Simulation summary

- β-Si$_3$N$_4$, P substituting for N (P$_{N}$), in its lowest form at each charge: DD-r²SCAN (remark: not checked against measurements) defect relaxation volume for q = 0 11.1 Å3, dE_f/dε for biaxial strain in the (001) plane, tension positive, q = 0 -263 meV/%, lowest slope of formation energy vs. tensile strain among defect orientations, uniaxial stress along [100], charge 0 -204 meV/%, highest slope of formation energy vs. tensile strain among defect orientations, uniaxial stress along [100], charge 0 77 meV/%
- 4H-SiC [P63mc], interstitial Pt, in its lowest form at each charge: DD-r²SCAN (remark: not checked against measurements) defect relaxation volume for q = 0 21.9 Å3, dE_f/dε for biaxial strain in the (001) plane, tension positive, q = 0 -716 meV/%, lowest slope of formation energy vs. tensile strain among defect orientations, uniaxial stress along [100], charge 0 -363 meV/%, highest slope of formation energy vs. tensile strain among defect orientations, uniaxial stress along [100], charge 0 -205 meV/%